DFT results

amorphous In-Zn mixed oxide with a molar In-to-Zn ratio of 1:3, H atom (of a hydroxyl; nearest O at 0.969 and 2.41 Å; its O has Zn at 2.03 Å (which has 4 O), Zn at 2.11 Å (3 O), Zn at 2.16 Å (4 O)) at interstitial H (charge -1; as a hydroxyl; nearest metals Zn at 2.4 Å, Zn at 2.4 Å, Zn at 2.7 Å, Zn at 2.8 Å and Zn at 2.9 Å) by HSE06 on r2SCAN geometries (remark: such values missed their lab check, which had only other elements; a learned potential made the glass; it may ionize in a larger cell; metals trap two of the electrons, and in HSE06 such forms are almost never as stable as charge +1; includes a lasting rearrangement of the glass) => C_Q (e²qQ/h) of ²H 0.300 MHz, η (EFG) 0.05